DFT results

With optB88-vdW//rev-vdW-DF2, we obtain for the Rh(CHD)* → Rh(cyclo-CH2CHCHCHCHCH)* + H* step on Rh(100) (chd: 1,3-cyclohexadiene) (remark: this method puts whole depositions too far uphill; a bond is so stretched that an adsorbate may be little more than its pieces) a surface reaction energy ΔE, each adsorbate in its own cell of -0.49 eV. Calculations on the reaction Cl* + H* → HCl(g) (recombinative desorption) at two top atoms that face each other across a trough (In-Cl and As-H) on otherwise bare InAs(110) (surface supercell of 1.57 nm²) with r2SCAN+rVV10 (remark: not checked against measurements) yield an energy of reaction to the separated products of 1.05 eV, a reaction energy to the adsorbed products, before desorption of 0.48 eV and an energy cost of desorbing the gaseous product from the surface of 0.57 eV. With optB88-vdW//rev-vdW-DF2, we obtain for the reaction Si2H6* → 2 SiH3* on Ru(0001) precovered with 1.9 acac per nm² (1.59 nm² cell, acac: acetylacetonate) (remark: not checked against measurements; an adsorbate has partly split; it may split as it lands; a bond is so stretched that an adsorbate may be little more than its pieces) a surface reaction energy ΔE, each adsorbate in its own cell of -0.16 eV. Calculations on the Si2H6* → 2 SiH3* step on MoSi2(112) (tetragonal, Si-terminated) at an I precoverage of 5.6 atoms per nm² (A = 1.24 nm²) with r2SCAN+rVV10//rev-vdW-DF2 (remark: not checked against measurements; the surface itself rearranges; the search may have missed a lower arrangement of the layer) yield a surface reaction energy ΔE, each adsorbate in its own cell of -0.03 eV. With r2SCAN+rVV10, we obtain for the reaction O-H* + SiMe3(NHSiMe3) + MeNH2 → O-SiMe3* + SiMe3(NH2) + MeNH2 (first ligand exchange) on (101) face of α-cristobalite (SiO2) bearing 4.9 single silanols (≡Si–OH) per square nanometre (simulation cell of area 1.63 nm²) (remark: not checked against measurements; the by-product is still bonded) an energy of reaction with all products still adsorbed, relative to the isolated reactants of -0.90 eV and a product desorption energy, both gaseous products of 0.16 eV. With RPBE//r2SCAN+rVV10, we obtain for the etch step (*Ge)2(*GeH)Ge(NH2) + HCl(g) → (*Ge)2GeCl(NH2) + *GeH2 (HCl breaking the Ge-Ge dimer bond) on Ge(100)-(2×1), with one H on each dimer atom (1.28 nm² cell) (remark: not checked against measurements) a product energy relative to the separated reactants of 0.00 eV. With r2SCAN+rVV10//rev-vdW-DF2, we obtain for the step H2O* → OH* + H* on hfac-precovered Ir(111) (1.9 hfac/nm²) (1.61 nm² cell, hfac: hexafluoroacetylacetonate) (remark: not checked against measurements; the layer rearranges into a higher form than its reference, and a lower one may exist) a surface reaction energy ΔE, each adsorbate in its own cell of 0.57 eV. With rev-vdW-DF2, we obtain for the reaction Al(CH3CH(CH2)CH3)3Cl* + ZrCl3* → Al(CH3CH(CH2)CH3)2Cl* + Zr(CH3CH(CH2)CH3)Cl3* on Al-terminated D023-ZrAl3(110) (remark: this method puts whole depositions too far uphill) a surface reaction energy ΔE, each adsorbate in its own cell of -0.95 eV.